CaCu<sub>5</sub> [F-43m, No. 216]
functional: DFT (PBEsol)
electron-phonon resistivity at 300 K: 14.9 uOhm cm

Ga<sub>2</sub>B<sub>4</sub>As<sub>3</sub>Sb<sub>3</sub> [P3m1, No. 156]
functional: r2SCAN+SOC
mean atomic volume: 18.9 Å³/atom

GaBrI<sub>2</sub> [Cm, No. 8]
functional: BEEF-vdW
mean atomic volume: 44.4 Å³/atom

RbAg<sub>2</sub>RhF<sub>6</sub> [R-3, No. 148]
functional: SevenNet-l3i5 (machine-learned potential)
lowest q = 0 optical phonon frequency ν<sub>opt</sub> (minus sign if imaginary): 34.85 cm^-1

BaAuZn<sub>2</sub> [R3m, No. 160], on the lattice of BaCuZn2
functional: r2SCAN meta-GGA
electron-phonon resistivity at 300 K: 25.8 uOhm cm

Hf<sub>2</sub>CrIn [P4/mmm, No. 123]
functional: r2SCAN meta-GGA
ΔH<sub>f</sub>: -0.05 eV per atom

Sc<sub>4</sub>NSe<sub>3</sub> [Cmmm, No. 65]
functional: MACE-MPA-0 (machine-learned potential)
remark: without LO-TO splitting
highest-frequency Γ mode without LO–TO splitting: 376 cm^-1

KRbNa<sub>2</sub>ZrTe<sub>4</sub> [P2, No. 3]
functional: HSE06 hybrid DFT
ΔH<sub>f</sub>: -1.10 eV per atom

CuAg2Sn [I4/mmm]
functional: DFT-LDA
mean atomic volume: 16.2 Å³/atom

Li<sub>3</sub>VS<sub>3</sub>Se [R3m, No. 160]
functional: DFT (PBEsol)
Voigt–Reuss–Hill shear modulus: 5.67 GPa
E<sub>VRH</sub>: 14.68 GPa
C11: 20.07 GPa
C12: 6.59 GPa
C13: 9.82 GPa

FePdPt<sub>2</sub> [P4/mmm, No. 123]
functional: r2SCAN meta-GGA
lowest q = 0 optical phonon frequency ν<sub>opt</sub> (minus sign if imaginary): 103.5 cm^-1

CaPb2TeO6 [C2/m]
functional: r2SCAN meta-GGA
directionally averaged hole effective mass (harmonic mean): 1.747 mₑ

1T-hafnium diselenide, +1.6% uniaxial strain along [1-100]
functional: r2SCAN+D3(BJ)
lowest q = 0 optical phonon frequency ν<sub>opt</sub> (minus sign if imaginary): 102.5 cm^-1

HfPt<sub>2</sub>Si<sub>2</sub> [I4/mmm, No. 139]
functional: PET-OMat-S (machine-learned potential)
ΔH<sub>f</sub>: -0.74 eV per atom

β-aluminum titanate [Cmcm, No. 63], +2% uniaxial strain along [001]
functional: vdW-DF3-opt2
total energy per atom referenced to zero strain: 2.619 meV/atom
uniaxial stress (+ tensile, − compressive): 4.006 GPa

HfCuGe [P4/nmm, No. 129]
functional: SevenNet-l3i5 (machine-learned potential)
ΔH<sub>f</sub>: -0.51 eV per atom